Computed values

## Ge dangling bond (backed by three Ge) with added H near the interface of GeO2 on Ge(001) (model 2), 2.3 Å into the Ge from interface 1
HISS results
remark: one site in one model; shallow levels aren't counted; a lower structure may be missing
stable defect charge state q from VBM to CBM of Ge: 0.00 e

## threefold-coordinated Ge site (two Ge neighbors, one O neighbor) with F added to its dangling bond near the Al2O3/Ge(001) boundary, 0.8 Å into the Ge from interface 1, the upper (001) face of Ge against Al2O3
HSE results
remark: one site in one model; shallow levels aren't counted; a lower structure may be missing; the passivant also bonds to other atoms
stable defect charge state q from VBM to CBM of Ge: 0.00 e

## Ge dangling bond (Ge_3≡Ge•) with added F near the HfO2/Ge(001) interface, 0.6 Å into the Ge from interface 2, the lower (001) face of Ge against HfO2
r²SCAN results
remark: one site in one model; shallow levels aren't counted; a lower structure may be missing; the passivant also bonds to other atoms
stable defect charge state q from VBM to CBM of Ge: 0.00 e

## Ge dangling bond (Ge_3≡Ge•) with added F near the SiO2/Ge(001) interface, 0.7 Å into the Ge from interface 1
r²SCAN results
remark: one site in one model; shallow levels aren't counted; a lower structure may be missing
stable defect charge state q from VBM to CBM of Ge: 0.00 e